[CCSD(T)//ωB97X-D3(BJ)] the gas-phase dissociative electron attachment e⁻ + SiMeF3 → SiF3 + CH3⁻ (remark: not checked against measurements): thermochemical threshold energy at 0 K = 4.32 eV
[transition-state theory on r2SCAN+rVV10] pristine Co(0001), reaction Mo(MeCp)(CO)2(NO) → Mo(MeCp)(CO)(NO)* + CO* (Mo(MeCp)(CO)2(NO) = dicarbonyl(methylcyclopentadienyl)(nitrosyl)molybdenum), surface cell area 0.84 nm², p = 10 Pa (remark: this method missed its lab check on sticking probabilities; a higher saddle may lie on the way): log10 of the prefactor of the reaction from the adsorbed state in s⁻¹ (250 °C) = 13.2, log10 of the rate constant of the reaction from the adsorbed state in s⁻¹ (250 °C) = 9.6